Computed values

the formation of the SiFI⁺/H⁻ ion pair in electron collisions with free SiHFI molecules was studied in r2SCAN-D4//ωB97X-D3(BJ) (remark: not checked against measurements), where its thermochemical threshold energy at 0 K equals 10.68 eV.

the gas-phase dissociative ionization e⁻ + ZnEt(NCO) → Zn(NCO)⁺ + C2H5 + 2 e⁻ was studied in CCSD(T)//ωB97X-D3(BJ) (remark: not checked against measurements), where its thermochemical threshold energy at 0 K equals 12.07 eV.

Within r2SCAN-D4//ωB97X-D3(BJ), electron-impact ion-pair formation of C⁺ and I⁻ from gas-phase CI (remark: not checked against measurements) is found to have a thermochemical threshold energy at 0 K of 11.55 eV.

the gas-phase dissociative ionization e⁻ + Rh(hfac)(CO) → Rh(hfac) + CO⁺ + 2 e⁻ (hfac: hexafluoroacetylacetonato) was studied in r2SCAN-D4//ωB97X-D3(BJ) (remark: not checked against measurements; a ground state's spin is unsure), where its thermochemical threshold energy at 0 K equals 16.40 eV.

Within B2GP-PLYP-D3(BJ)//ωB97X-D3(BJ), the gas-phase ion-pair formation e⁻ + PH2(OSiMe3) → PH(OSiMe3)⁺ + H⁻ + e⁻ (remark: not checked against measurements) is found to have a thermochemical threshold energy at 0 K of 10.06 eV.

the gas-phase DEA reaction GeI2 + e⁻ → GeI⁻ + I was studied in PBE0-D3(BJ)//ωB97X-D3(BJ) (remark: not checked against measurements), where its thermochemical threshold energy at 0 K equals 1.22 eV.

the gas-phase ion-pair formation e⁻ + Si2H3 → SiHSiH⁺ + H⁻ + e⁻ (parent molecule: disilenyl radical) was studied in CCSD(T)//ωB97X-D3(BJ) (remark: not checked against measurements), where its thermochemical threshold energy at 0 K equals 9.55 eV.

Within ωB97M-V//ωB97X-D3(BJ), the gas-phase ion-pair formation e⁻ + AlCl3(SMe2) → AlCl3⁻ + Me2S⁺ + e⁻ (remark: not checked against measurements) is found to have a thermochemical threshold energy at 0 K of 8.58 eV.

Within CCSD(T)//ωB97X-D3(BJ), the reaction CHFI2(g) + e⁻ → CFI2⁺(g) + H(g) + 2e⁻ is found to have a thermochemical threshold energy at 0 K of 11.65 eV.

Within CCSD(T)//ωB97X-D3(BJ), the gas-phase dissociative ionization e⁻ + GaHMeCl → GaHMe + Cl⁺ + 2 e⁻ (remark: not checked against measurements) is found to have a thermochemical threshold energy at 0 K of 17.56 eV.

the gas-phase dissociative electron attachment e⁻ + ReO(OH) → ReO + OH⁻ was studied in B2GP-PLYP-D3(BJ)//ωB97X-D3(BJ) (remark: not checked against measurements; a ground state's spin is unsure; lacks the spin-orbit correction), where its thermochemical threshold energy at 0 K equals 3.36 eV.

Within PBE0-D3(BJ)//ωB97X-D3(BJ), W(CO)4(OH2)⁻ formation through loss of neutral CO in DEA to gaseous W(CO)5(OH2) (remark: not checked against measurements) is found to have a thermochemical threshold energy at 0 K of 0.41 eV.

Within ωB97M-V//ωB97X-D3(BJ), the reaction NbCl2(g) + e⁻ → NbCl⁺(g) + Cl(g) + 2e⁻ (remark: not checked against measurements) is found to have a thermochemical threshold energy at 0 K of 12.17 eV.

the gas-phase ion-pair formation e⁻ + SnCl(NMe2) → SnCl⁺ + NMe2⁻ + e⁻ was studied in CCSD(T)//ωB97X-D3(BJ) (remark: not checked against measurements), where its thermochemical threshold energy at 0 K equals 9.53 eV.

the gas-phase dissociative ionization e⁻ + In(OMe) → In⁺ + OCH3 + 2 e⁻ was studied in CCSD(T)//ωB97X-D3(BJ) (remark: not checked against measurements), where its thermochemical threshold energy at 0 K equals 9.22 eV.

the gas-phase dissociative ionization e⁻ + CuCp(OH) → CuCp + OH⁺ + 2 e⁻ was studied in B2GP-PLYP-D3(BJ)//ωB97X-D3(BJ) (remark: not checked against measurements; the double hybrid and the other functionals disagree), where its thermochemical threshold energy at 0 K equals 15.09 eV.

Within PBE0-D3(BJ)//ωB97X-D3(BJ), the gas-phase dissociative ionization e⁻ + BCl(OtBu) → B(OtBu) + Cl⁺ + 2 e⁻ (remark: not checked against measurements) is found to have a thermochemical threshold energy at 0 K of 16.36 eV.

the gas-phase dissociative ionization e⁻ + HfCpMe2 → HfCpMe⁺ + CH3 + 2 e⁻ was studied in CCSD(T)//ωB97X-D3(BJ) (remark: not checked against measurements), where its thermochemical threshold energy at 0 K equals 9.18 eV.

Within B2GP-PLYP-D3(BJ)//ωB97X-D3(BJ), dissociative electron capture by gaseous TaHF4 to give TaHF3 + F⁻ (remark: not checked against measurements) is found to have a thermochemical threshold energy at 0 K of 2.73 eV.

Within B2GP-PLYP-D3(BJ)//ωB97X-D3(BJ), the gas-phase dissociative ionization e⁻ + MoCp2Me2 → MoCpMe2⁺ + Cp + 2 e⁻ (remark: not checked against measurements; a ground state's spin is unsure) is found to have a thermochemical threshold energy at 0 K of 10.35 eV.

the gas-phase ion-pair formation e⁻ + NEtMe → CH3CH2NCH2⁺ + H⁻ + e⁻ (parent molecule: ethylmethylaminyl radical) was studied in CCSD(T)//ωB97X-D3(BJ) (remark: not checked against measurements), where its thermochemical threshold energy at 0 K equals 9.64 eV.

the gas-phase dissociative electron attachment e⁻ + TiPhCl3 → TiCl3⁻ + Ph was studied in r2SCAN-D4//ωB97X-D3(BJ) (remark: not checked against measurements), where its thermochemical threshold energy at 0 K equals 0.87 eV.

Within r2SCAN-D4//ωB97X-D3(BJ), the reaction BHI(g) + e⁻ → BH⁺(g) + I(g) + 2e⁻ (remark: not checked against measurements) is found to have a thermochemical threshold energy at 0 K of 12.73 eV.

Within r2SCAN-D4//ωB97X-D3(BJ), the gas-phase dissociative ionization e⁻ + ZrBr → Zr + Br⁺ + 2 e⁻ (remark: not checked against measurements; includes a large, rough spin-orbit shift; a ground state's spin is unsure; an atom's spin-orbit lowering may be too small) is found to have a thermochemical threshold energy at 0 K of 16.28 eV.

the gas-phase dissociative electron attachment e⁻ + CFI2 → CI2⁻ + F was studied in r2SCAN-D4//ωB97X-D3(BJ) (remark: not checked against measurements), where its thermochemical threshold energy at 0 K equals 2.10 eV.

Within B2GP-PLYP-D3(BJ)//ωB97X-D3(BJ), the gas-phase ion-pair formation e⁻ + TaCl4(dmae) → TaCl4⁻ + dmae⁺ (rearranged) + e⁻ (dmae: 2-dimethylaminoethoxo) (remark: not checked against measurements; a ground state's spin is unsure) is found to have a thermochemical threshold energy at 0 K of 8.29 eV.

the reaction SnH2I2(g) + e⁻ → SnHI2⁺(g) + H(g) + 2e⁻ was studied in r2SCAN-D4//ωB97X-D3(BJ) (remark: not checked against measurements), where its thermochemical threshold energy at 0 K equals 10.42 eV.

the formation of the SH⁺/O⁻ ion pair in electron collisions with free S(O)H molecules was studied in ωB97M-V//ωB97X-D3(BJ) (remark: not checked against measurements), where its thermochemical threshold energy at 0 K equals 13.15 eV.

Within r2SCAN-D4//ωB97X-D3(BJ), the gas-phase dissociative ionization e⁻ + tBu-dad → (CH3)3CNCHCHN⁺ (as loosely held pieces) + tBu + 2 e⁻ (parent molecule: 1,4-di-tert-butyl-1,4-diazabutadiene) is found to have a thermochemical threshold energy at 0 K of 9.09 eV.

the gas-phase dissociative electron attachment e⁻ + nPrNH2 → NH2CH2CH2⁻ + CH3 (parent molecule: propylamine) was studied in B2GP-PLYP-D3(BJ)//ωB97X-D3(BJ) (remark: not checked against measurements), where its thermochemical threshold energy at 0 K equals 3.49 eV.

Within CCSD(T)//ωB97X-D3(BJ), the gas-phase dissociative ionization e⁻ + BMeBr2 → BBr2 + CH3⁺ + 2 e⁻ (remark: not checked against measurements) is found to have a thermochemical threshold energy at 0 K of 14.24 eV.

the gas-phase dissociative electron attachment e⁻ + AsOF3 → AsF3⁻ + O was studied in ωB97M-V//ωB97X-D3(BJ) (remark: not checked against measurements; unsure, as CCSD(T) disagrees), where its thermochemical threshold energy at 0 K equals 1.96 eV.